DFT results

transition-state theory on optB88-vdW//r2SCAN+rVV10 (no better than guessing on published processes) predicts that the initial uptake of RuO4 with no inhibitor on Cu(100), with half a layer of Cl in fourfold hollows (c(2×2)) versus amorphous SiO2 with 4.1 OH per nm² (precursor at 10 Pa) (remark: r2SCAN+rVV10 missed its lab check on sticking probabilities; first steps on ideal surfaces, not a film's selectivity; one patch of a glass that a learned potential made; the limits are for a further step that takes 1 s or no time; the slab has a lower form; this approach missed its lab check on selectivity; uptake on Cl-covered Cu is rough) has a lower limit of log10 of the uptake rate on Cl-precovered Cu divided by that on SiO2 at 150 °C of -5.7, a lower limit of log10 of the uptake rate on Cl-precovered Cu divided by that on SiO2 at 250 °C of -6.2, a lower limit of log10 of the uptake rate on Cl-precovered Cu divided by that on SiO2 at 350 °C of -7.2, an upper limit of log10 of the uptake rate on Cl-precovered Cu divided by that on SiO2 at 150 °C of 12.7, an upper limit of log10 of the uptake rate on Cl-precovered Cu divided by that on SiO2 at 250 °C of 12.5 and an upper limit of log10 of the uptake rate on Cl-precovered Cu divided by that on SiO2 at 350 °C of 12.3.